Simulation summary

Calculations on hexagonal InAg₅ in P6̄2m with HSEsol yield a volume of 17 Å^3/atom.

Calculations on tetragonal NiPt₃Mn₄ in P4/mmm with HISS yield a volume of 15 Å^3/atom.